ScAl3N4 (Amm2, orthorhombic) was studied in r2SCAN meta-GGA, where its mean atomic volume equals 11 A^3/atom.